1. α-cristobalite SiO2(101) with a single-silanol density of 4.9 nm⁻², band of the O-H stretch of hydrogen-bonded OH bonded to Si (one mode per cell) at the reacting site before the step Hf-O-H* + SiH3(NiPr2) → Hf-O-SiH3* + HNiPr2 (earlier: HfCl4 binds at O-H and loses Cl as HCl, then H2O replaces the grafted group's Cl with OH, releasing HCl (three times)), 1.6 nm² supercell: rev-vdW-DF2 (remark: such values missed their lab check in r2SCAN+rVV10) harmonic vibrational frequency 3229 cm-1
2. the reaction CHOH* → CH* + OH* on Si-terminated tetragonal WSi2(112): harmonic transition-state theory on r²SCAN+rVV10//rev-vdW-DF2 (remark: the same calculation in rev-vdW-DF2 missed its lab check on barriers; the surface itself rearranges) log10 of the forward rate coefficient in s⁻¹ at 200 °C 7.2, log10 of the forward rate coefficient in s⁻¹ at 300 °C 8.2, log10 of the forward rate coefficient in s⁻¹ at 400 °C 8.8, log₁₀(k_−1/s⁻¹), reverse step, per site with θ = 1 for each reacting adsorbate, T = 300 °C -10.8
3. N_Si defect in a free-standing MoSi2N4 monolayer: HSE06 (remark: such sites, shapes and spins missed their lab check) overall spin moment when the charge is +1 0.0 Bohr magnetons, overall spin moment when the charge is 0 1 Bohr magnetons, overall spin moment when the charge is -1 0.0 Bohr magnetons, overall spin moment when the charge is -2 1 Bohr magnetons
4. freestanding (001)-oriented rutile SnO2 (P42/mnm) film 7 cation layers thick, adsorbate-free: r²SCAN+rVV10 (remark: not checked against measurements) mean metal–ligand bond distance ⟨d⟩ in metal layer 1 numbered from the surface and averaged over the two faces 1.977 Å, mean metal–ligand bond distance ⟨d⟩ in metal layer 2 numbered from the surface and averaged over the two faces 2.088 Å, mean metal–ligand bond distance ⟨d⟩ in metal layer 3 numbered from the surface and averaged over the two faces 2.056 Å, mean metal–ligand bond distance ⟨d⟩ in metal layer 4 numbered from the surface and averaged over the two faces 2.070 Å
5. the Σ29 (520)[001] symmetric tilt grain boundary in fluorite CoSi2: PBEsol (remark: not checked against measurements; may include another fault beside the boundary; a lower structure may exist) grain-boundary energy, γ_GB 1.218 J m-2
6. AlAs (F-43m), slip by 1/6[11-2] on the (111) plane, glide set, 2% biaxial tensile strain in the slip plane: r2SCAN (remark: not checked against measurements) γ_usf with in-plane atomic positions held fixed and relaxation along the plane normal 1233 mJ/m², normalised shear displacement at the peak of the γ-line, out-of-plane relaxation only 0.5, maximum restoring stress, relaxation along the plane normal only 16.97 GPa, GSFE at full slip (normal relaxation only) 36.9 mJ/m²
7. monoclinic ZrO2, space group P21/c, doped with chromium (6.25% of cation sites) and containing 1.56% compensating oxygen vacancies, 0 GPa, Zr30Cr2O63 quasirandom supercell, single configuration: LDA (remark: not checked against measurements) shortest cell edge in the pseudocubic setting 5.081 Å, intermediate edge length of the pseudocubic cell 5.144 Å, largest of the three pseudocubic cell lengths 5.253 Å
8. amorphous InGaZnO4, In atom (bonded to 5 O; 3.94 Å from the defect) at an O vacancy holding two H (charge 0; as one H on metal and a hydroxyl; the missing O was bonded to 3 In; nearest metals In at 2.0 Å, In at 2.1 Å, In at 2.3 Å, Zn at 3.0 Å and Zn at 3.2 Å): r2SCAN (remark: not checked against measurements; a learned potential made the glass; it may ionize in a larger cell; includes a lasting rearrangement of the glass; with the core hole its sign may differ) ΔE_B(In 1s, initial state) with respect to the pristine-film In average 0.56 eV, initial-state In 1s core-level shift (CLS) from the same atom's binding energy in the pristine structure 0.07 eV
9. two-atom system of uncharged Rb and Te in free space, lowest state found, referenced to the free atoms: scalar-relativistic PBE0 (remark: not checked against measurements) interaction potential at an internuclear distance of 0.3 Å 11235.4 eV, interaction potential at an internuclear distance of 0.35 Å 7698.6 eV, interaction potential at an internuclear distance of 0.4 Å 5332.3 eV, interaction potential at an internuclear distance of 0.45 Å 3784.4 eV, interaction potential at an internuclear distance of 0.5 Å 2781.1 eV, interaction potential at an internuclear distance of 0.6 Å 1614.7 eV
10. amorphous InGaO_x (In/Ga = 1/1), Ga atom (bonded to 5 O at 1.84 to 2.14 Å), defect-free quenched configuration #4: HSE06 on r²SCAN geometries (remark: such values missed their lab check; a learned potential made the glass) C_Q(⁷¹Ga) -13.5 MHz
11. C2H4 adsorbed on the Co(0001) surface: optB88-vdW//rev-vdW-DF2 (remark: the same calculation in rev-vdW-DF2 missed its lab check on binding energies) Gibbs adsorption energy within the harmonic approximation at 200 °C and 10 Pa 0.14 eV, Gibbs adsorption energy within the harmonic approximation at 300 °C and 10 Pa 0.39 eV, Gibbs adsorption energy within the harmonic approximation at 400 °C and 10 Pa 0.63 eV
12. Si3H8(ads) on Mo3Si(110) with Si termination: detailed balance with unit sticking on RPBE//rev-vdW-DF2 (remark: the same calculation in rev-vdW-DF2 missed its lab check on binding energies) log10 of the rate constant for desorption in s⁻¹ at 200 °C 9.2, log10 of the rate constant for desorption in s⁻¹ at 300 °C 11.0, log10 of the rate constant for desorption in s⁻¹ at 400 °C 12.2